Computed values

According to SCAN, PbPt6Si2 [P-6] (lattice fixed to that of Pt6GeSi2) has a density of states N(E) averaged over approximately E_F ± 0.2 eV of 0.163 states/eV per atom. According to GGA-PBEsol, Au3Cd2 [C2/m] (+1% strain along [010], no Poisson relaxation) has a density of states N(E) averaged over approximately E_F ± 0.2 eV of 0.270 states/eV per atom, a strain energy of 0.615 meV per atom and a uniaxial stress (tension positive) of 1.462 GPa. At the DFT-LDA level, WReS2Te2 [P-6m2] shows a density of states N(E) averaged over approximately E_F ± 0.2 eV of 0.382 states/eV per atom. At the GGA-PBEsol level, NbCrAlC [P-6m2] (+2.4% biaxial strain in the (11-20) plane) shows a density of states N(E) averaged over approximately E_F ± 0.2 eV of 0.707 states/eV per atom, a strain energy of 16.78 meV per atom and a mean biaxial stress (tension positive) of 8.741 GPa. According to GGA-PBEsol, ordered Sn2.5Ge0.5C2 [R3m] (at 20 gigapascals) has a density of states N(E) averaged over approximately E_F ± 0.2 eV of 0.176 states/eV per atom. At the GGA-PBE level, Ge4NiPd3 [Pm] (+2.4% biaxial strain in (001), no Poisson relaxation) shows a density of states N(E) averaged over approximately E_F ± 0.2 eV of 0.293 states/eV per atom, a strain energy of 14.81 meV per atom and a mean biaxial stress (tension positive) of 5.688 GPa. According to GGA-PBE, MoN2Nb [P-6m2] has a density of states N(E) averaged over approximately E_F ± 0.2 eV of 0.480 states/eV per atom and an average electron speed at the Fermi level of 3.754 10⁵ m/s. According to GGA-PBE, HgSeSnTe [Pm] (remark: doubtful) has a density of states N(E) averaged over approximately E_F ± 0.2 eV of 0.371 states/eV per atom and an average electron speed at the Fermi level of 5.642 10⁵ m/s. At the GGA-PBEsol level, a sheet of ZrTiTe4 (-0.75% biaxial strain in its plane) shows a density of states N(E) averaged over approximately E_F ± 0.2 eV of 0.438 states/eV per atom, a strain energy of 1.164 meV per atom and an average in-plane stress σ_2D (+ tensile, − compressive) of -0.394 N/m. At the rev-vdW-DF2 level, NbPt2Se6 [P-3m1] (+1.8% shear, axes [1-100] and [0001]) shows a density of states N(E) averaged over approximately E_F ± 0.2 eV of 0.373 states/eV per atom, a strain energy of 0.470 meV per atom and a τ_shear of 0.385 GPa. At the DFT-LDA level, C2N3Nb4V [P-6m2] (-0.75% axial strain in the [11-20] direction) shows a density of states N(E) averaged over approximately E_F ± 0.2 eV of 0.488 states/eV per atom. At the DFT-LDA level, HfIrGe2Si2 [C2] (at 5 GPa) shows a density of states N(E) averaged over approximately E_F ± 0.2 eV of 0.478 states/eV per atom. According to r²SCAN, CdMnO2 [R-3m] (-1.2% isotropic strain within the (0001) plane) (remark: doubtful) has a density of states N(E) averaged over approximately E_F ± 0.2 eV of 0.079 states/eV per atom and a spin polarization ratio near the Fermi energy of 87.16 %. At the rev-vdW-DF2 level, Cd3Se3SnTe [P4mm] shows a density of states N(E) averaged over approximately E_F ± 0.2 eV of 0.193 states/eV per atom. According to GGA-PBEsol, Mo2Ta [P-3m1] has a density of states N(E) averaged over approximately E_F ± 0.2 eV of 0.503 states/eV per atom, an average electron speed at the Fermi level of 7.633 10⁵ m/s, an arithmetic mean of the Voigt and Reuss shear moduli of 107.3 GPa, a polycrystalline Young's modulus (Hill) of 282.7 GPa, an elastic stiffness constant C11 of 398.4 GPa and an elastic stiffness constant C12 of 179.9 GPa. According to PBE+D3(BJ), CaH3Hg [R3c] has a density of states N(E) averaged over approximately E_F ± 0.2 eV of 0.181 states/eV per atom. According to r²SCAN, NiPtRu3Si5 [P4mm] has a density of states N(E) averaged over approximately E_F ± 0.2 eV of 0.232 states/eV per atom. At the GGA-PBEsol level, ReS4W [P-6m2] (at 2 gigapascals) shows a density of states N(E) averaged over approximately E_F ± 0.2 eV of 0.560 states/eV per atom. At the GGA-PBEsol level, NbSi2Zr [P21/m] shows a density of states N(E) averaged over approximately E_F ± 0.2 eV of 0.469 states/eV per atom. At the r²SCAN level, R8 Ge [R-3] shows a density of states N(E) averaged over approximately E_F ± 0.2 eV of 0.072 states/eV per atom. At the PBE+D3(BJ) level, Pt3SSe3Te2 [P3m1] (+1% biaxial strain in the (0001) plane) (remark: doubtful) shows a density of states N(E) averaged over approximately E_F ± 0.2 eV of 0.302 states/eV per atom. According to GGA-PBEsol, Al5AuW2 [P4/mmm] (+1% isotropic strain within the (001) plane) (remark: doubtful) has a density of states N(E) averaged over approximately E_F ± 0.2 eV of 0.208 states/eV per atom. At the r²SCAN level, Cu3Ni2 [C2/m] (-3% isotropic strain within the (001) plane) (remark: doubtful: the average over energy may be far from the value at the Fermi level itself, and can even change the other way) shows a density of states N(E) averaged over approximately E_F ± 0.2 eV of 0.714 states/eV per atom. According to GGA-PBEsol, C3Nb2Ta3Ti [Cm] (+1% isotropic strain within the (001) plane) has a density of states N(E) averaged over approximately E_F ± 0.2 eV of 0.381 states/eV per atom, a strain energy of 3.624 meV per atom and a mean biaxial stress (tension positive) of 4.293 GPa.